First-principles data

With rVV10, we obtain for the (10-10) hexagonal ThNiAl surface in P-62m (slab thickness = 18.0 Å) (remark: doubtful: it includes the strain energy of another functional's geometry) a γ_surf of 1.6 J/m². With PBEsol, we obtain for the (11-20) hexagonal Ca3SeC3 surface in P-6m2 (slab thickness = 6.1 Å) a γ_surf of 1.0 J/m². Calculations on the (101) tetragonal VIr2 surface in I41/amd (slab thickness = 11.2 Å) with r²SCAN (remark: doubtful: it includes the strain energy of another functional's geometry) yield a γ_surf of 3.3 J/m². Calculations on the (110) surface of CaNbRh2 in P4/mmm (4.4 Å film) with MACE-MPA-0 (machine-learned potential) yield a γ_surf of 1.1 J/m². With PET-MAD-S 1.6 (machine-learned potential), we obtain for the (110) tetragonal Ti5CN4 surface in I4/mmm (slab thickness = 6.3 Å) a γ_surf of 1.5 J/m². With r²SCAN+D3(BJ), we obtain for the (110) tetragonal Hf5In3 surface in P4/mmm (slab thickness = 4.3 Å) (remark: doubtful: it includes the strain energy of another functional's geometry) a γ_surf of 1.8 J/m². With optPBE-vdW, we obtain for the (001) monoclinic SrTlO2Br surface in P21/m (slab thickness = 16.4 Å) (remark: doubtful: it includes the strain energy of another functional's geometry) a γ_surf of 0.6 J/m². With MS-B86bl, we obtain for the (11-20) rhombohedral ordered Zr0.5Ti0.5As surface in R3m (slab thickness = 3.7 Å) (remark: doubtful: it includes the strain energy of another functional's geometry) a γ_surf of 1.2 J/m². With r²SCAN, we obtain for the (100) monoclinic MnAu6Ag2 surface in C2/m (slab thickness = 8.6 Å) a γ_surf of 1.1 J/m². Calculations on the (010) face of monoclinic silver(I) permanganate (AgMnO4) in P21/c (slab thickness = 4.2 Å) with r²SCAN yield a γ_surf of 0.2 J/m². With MACE-MPA-0 (machine-learned potential), we obtain for the (001) surface of Ba3GeO in Pnma (7.4 Å film) a γ_surf of 0.3 J/m². With r²SCAN, we obtain for the (100) tetragonal Ti4NbGe3 surface in I4/mcm (slab thickness = 10.0 Å) a γ_surf of 2.2 J/m². With HSE06, we obtain for the (100) tetragonal Pt7Ga2Sn surface in I4/mmm (slab thickness = 6.1 Å) (remark: doubtful: it includes the strain energy of another functional's geometry) a γ_surf of 1.6 J/m². With MACE-MPA-0 (machine-learned potential), we obtain for the (10-10) surface of Cu2SnBi in P-3m1 (3.7 Å film) a γ_surf of 0.4 J/m². With HSE06, we obtain for the (001) orthorhombic Mg3MoN3 surface in Cmcm (slab thickness = 6.7 Å) (remark: doubtful: it includes the strain energy of another functional's geometry) a γ_surf of 0.9 J/m². With PET-OMat-S (machine-learned potential), we obtain for the (10-10) surface of ZrAuIn in P-62m (12.4 Å film) a γ_surf of 1.3 J/m².